First-principles data

[r2SCAN+rVV10] Pm-3m NbIr3 (100)/I41/amd NbBO4 (110): shortest interatomic distance across the interface = 2.00 Å, interface dipole Δ = -0.34 eV
[r2SCAN+rVV10] Imm2 Cu2SnTe3(121) on C2/c Nb2O5(100): shortest interatomic distance across the interface = 2.12 Å, interface dipole Δ = -0.08 eV
[r2SCAN+rVV10] Pm-3m FeNi3 (111)/R-3m Ge4As2Te7 (0001): shortest interatomic distance across the interface = 2.57 Å, interface dipole Δ = 0.87 eV
[r2SCAN+rVV10] I41/amd YSi2 (001)/Fd-3m Ge (100): shortest interatomic distance across the interface = 2.45 Å, interface dipole Δ = 0.15 eV
[r2SCAN+rVV10] P4/mmm TiAl(110) on P-3m1 SrZn2P2(10-11): shortest interatomic distance across the interface = 2.43 Å, interface dipole Δ = 1.14 eV
[r2SCAN+rVV10] Cmce CoGe2(110) on P63mc InN(11-20): shortest interatomic distance across the interface = 1.88 Å, interface dipole Δ = 0.08 eV
[r2SCAN+rVV10] C2/m Ta2Te3 (20-1)/I41/a SrWO4 (101): shortest interatomic distance across the interface = 3.18 Å, interface dipole Δ = 0.22 eV
[r2SCAN+rVV10] Pm-3m HoTl(110) on P42/mnm TiO2(110): shortest interatomic distance across the interface = 2.17 Å, interface dipole Δ = -1.21 eV
[r2SCAN+rVV10] P63/mmc CrSb (0001)/Fm-3m ZrO2 (111): shortest interatomic distance across the interface = 2.05 Å, interface dipole Δ = 0.10 eV
[r2SCAN+rVV10] Cmcm TiSi2(010) on Pm-3m ScAl3(100): shortest interatomic distance across the interface = 2.69 Å
[r2SCAN+rVV10] P-6m2 WN (10-10)/C2/m CuNbO3 (110): shortest interatomic distance across the interface = 1.96 Å, interface dipole Δ = 0.42 eV
[r2SCAN+rVV10] P63/m Ti3Se4 (11-20)/P212121 BaGeO3 (001): shortest interatomic distance across the interface = 1.95 Å, interface dipole Δ = 2.18 eV
[r2SCAN+rVV10] I222 Ag2BaSnSe4 (001)/Fd-3m Ca2Ta2O7 (100): shortest interatomic distance across the interface = 2.09 Å, interface dipole Δ = 0.26 eV
[r2SCAN+rVV10] Pm-3m NdCd (110)/C2/m Y2Si2O7 (110): shortest interatomic distance across the interface = 2.31 Å, interface dipole Δ = 0.72 eV
[r2SCAN+rVV10] Fd-3m YIr2 (111)/Pa-3 RuTe2 (111): shortest interatomic distance across the interface = 2.70 Å, interface dipole Δ = -1.40 eV
[r2SCAN+rVV10] Pm-3m HfIr3 (110)/R-3m KSmS2 (10-14): shortest interatomic distance across the interface = 2.28 Å, interface dipole Δ = 1.27 eV
[r2SCAN+rVV10] Im-3m Cr (100)/Pnma YF3 (010): shortest interatomic distance across the interface = 2.10 Å, interface dipole Δ = 0.65 eV
[r2SCAN+rVV10] I4/mcm Zr2Ni (101)/Pnma YF3 (010): shortest interatomic distance across the interface = 2.17 Å, interface dipole Δ = 0.52 eV
[r2SCAN+rVV10] I4/mcm Nb5Si3 (110)/P212121 BaGeO3 (001): shortest interatomic distance across the interface = 2.13 Å, interface dipole Δ = 2.72 eV
[r2SCAN+rVV10] C2/m NbSb2 (10-1)/P42/mnm Bi2MgO6 (101): shortest interatomic distance across the interface = 1.79 Å, interface dipole Δ = -1.65 eV
[r2SCAN+rVV10] Pm-3m TaIr3(110) on Cm ScAl3N4(010) [wurtzite (11-20)]: shortest interatomic distance across the interface = 1.95 Å, interface dipole Δ = 1.09 eV
[r2SCAN+rVV10] P-3m1 SrMg2N2 (10-11)/P41212 SiO2 (001): shortest interatomic distance across the interface = 1.69 Å
[r2SCAN+rVV10] P-3m1 SrMg2As2 (0001)/Fd-3m Si (111): shortest interatomic distance across the interface = 2.45 Å
[r2SCAN+rVV10] Im-3m Ta(110) on P-31m Li2ZrF6(10-10): shortest interatomic distance across the interface = 2.30 Å, interface dipole Δ = 2.21 eV
[r2SCAN+rVV10] Pm-3m AuZn (110)/P-3m1 HfS2 (0001): shortest interatomic distance across the interface = 2.46 Å, interface dipole Δ = -0.30 eV
[r2SCAN+rVV10] P42/mnm IrO2 (110)/Fd-3m Ge (100): shortest interatomic distance across the interface = 1.81 Å, interface dipole Δ = 1.60 eV
[r2SCAN+rVV10] Fm-3m TaN (100)/I4/mmm Ca4As2O (001): shortest interatomic distance across the interface = 2.63 Å, interface dipole Δ = 0.52 eV
[r2SCAN+rVV10] P4/mbm Ta3B2(100) on R-3m BaNiF6(11-20): shortest interatomic distance across the interface = 1.93 Å, interface dipole Δ = -2.95 eV
[r2SCAN+rVV10] R-3m Ti5Al2C3 (0001)/I-42d AgInSe2 (103): shortest interatomic distance across the interface = 2.53 Å, interface dipole Δ = -0.57 eV
[r2SCAN+rVV10] P63/mmc CuAlO2 (10-10)/P-4m2 Si3Ge (110) [diamond structure (100)]: shortest interatomic distance across the interface = 1.70 Å, interface dipole Δ = -0.15 eV
[r2SCAN+rVV10] I4/m Ti4O5(100) on R-3m SmSI(0001): shortest interatomic distance across the interface = 2.82 Å, interface dipole Δ = -0.74 eV
[r2SCAN+rVV10] Fm-3m YP (100)/Pc Ag2ZnSiS4 (010): shortest interatomic distance across the interface = 2.34 Å, interface dipole Δ = -1.07 eV